Simulation summary

Formula	Space group	System	Theory	Result	lab value
tetragonal Er8Os5Cu3	P4/mmm	-	DFT (r2SCAN)	shear elastic modulus 57 GPa; E-modulus 147 GPa	-
monoclinic AgHgVO4	C2/c	-	DFT (r2SCAN)	shear elastic modulus 11 GPa; E-modulus 31 GPa	-
CsY2CuTeSe3	Cmcm	-	r²SCAN+rVV10	shear elastic modulus 27 GPa; E-modulus 69 GPa	-
rhombohedral InHf3S6	R-3	-	r²SCAN+rVV10	shear elastic modulus 20 GPa; E-modulus 51 GPa	-
Hf2Ta2N5	C2/m	-	DFT (r2SCAN)	shear elastic modulus 162 GPa; E-modulus 403 GPa	-
Pt2CuAg	R-3m	-	r²SCAN+rVV10	shear elastic modulus 72 GPa; E-modulus 194 GPa	-
Ta2C	Pbcn	-	DFT (r2SCAN)	shear elastic modulus 146 GPa; E-modulus 373 GPa	-
tetragonal Ru2ZnSn	P4/mmm	-	r²SCAN+rVV10	shear elastic modulus 94 GPa; E-modulus 245 GPa	-
tetragonal UAl2Si	P4/mmm	-	DFT (r2SCAN)	shear elastic modulus 78 GPa; E-modulus 187 GPa	-
tetragonal HgIn2TiS6	I4_1/amd	-	r²SCAN+rVV10	shear elastic modulus 20 GPa; E-modulus 55 GPa	-
orthorhombic ZnGaPS	Pmn2_1	-	DFT (r2SCAN)	shear elastic modulus 45 GPa	-
monoclinic Mg38GeO40	P2/m	-	DFT (r2SCAN)	shear elastic modulus 129 GPa; E-modulus 306 GPa	-
tetragonal BaPt4Si2	P4/mmm	-	DFT (r2SCAN)	shear elastic modulus 31 GPa; E-modulus 85 GPa	-
monoclinic Rb2HgH4	P2_1/m	-	DFT (r2SCAN)	shear elastic modulus 4 GPa; E-modulus 11 GPa	-
orthorhombic In4As3P	Pmm2	-	r²SCAN+rVV10	shear elastic modulus 30 GPa; E-modulus 77 GPa	-
Mg2CdTeSe2	Imm2	-	DFT (r2SCAN)	shear elastic modulus 16 GPa; E-modulus 43 GPa	-
monoclinic V2Mo3Te10	C2/m	-	r²SCAN+D4	shear elastic modulus 19 GPa; E-modulus 47 GPa	-
cubic Y4Ru3Pt9	Pm-3m	-	DFT (r2SCAN)	shear elastic modulus 80 GPa; E-modulus 208 GPa	-
cubic Zn4Be3Si3O12	P-43n	-	DFT (r2SCAN)	shear elastic modulus 55 GPa; E-modulus 132 GPa	-
rhombohedral CaRhO3	R-3	-	DFT (r2SCAN)	shear elastic modulus 51 GPa; E-modulus 137 GPa	-
YScSeS2	Pnma	-	DFT (r2SCAN)	shear elastic modulus 36 GPa; E-modulus 93 GPa	-
trigonal BaSrMg4N4	P-3m1	-	DFT (r2SCAN)	shear elastic modulus 69 GPa; E-modulus 168 GPa	-
orthorhombic Y5ZrAl3Si6	Cmmm	-	DFT (r2SCAN)	shear elastic modulus 68 GPa; E-modulus 167 GPa	-
rhombohedral TlBO3	R-3c	-	DFT (r2SCAN)	shear elastic modulus 45 GPa; E-modulus 122 GPa	-
AlB2-type TiB2	P6/mmm	-	DFT (r2SCAN)	shear elastic modulus 266 GPa; E-modulus 596 GPa	shear modulus 230 GPa (300 K), Young's modulus 530 GPa (ceramic, 298 K, approximate, sonic velocity)
rhombohedral Sc8Ti7N14	R-3m	-	DFT (r2SCAN)	shear elastic modulus 164 GPa; E-modulus 399 GPa	-
LiMg12Ni4TcO18	P4/nmm	-	r²SCAN+U	shear elastic modulus 119 GPa; E-modulus 290 GPa	-
ordoñezite (ZnSb2O6)	-	-	DFT (r2SCAN)	shear elastic modulus 96 GPa; E-modulus 248 GPa	-
rhombohedral La4PdCu2Si3HCl	R3m	-	DFT (r2SCAN)	shear elastic modulus 40 GPa; E-modulus 100 GPa	-
hexagonal TaNiAs2	P6_3/mmc	-	DFT (r2SCAN)	shear elastic modulus 90 GPa; E-modulus 227 GPa	-
Ta6Ni16Ga4Ge3	I4/mmm	-	DFT (r2SCAN)	shear elastic modulus 103 GPa; E-modulus 268 GPa	-
CsCl-type TmIr	-	spin-restricted	DFT (r2SCAN)	shear elastic modulus 41.3 GPa; E-modulus 114 GPa	-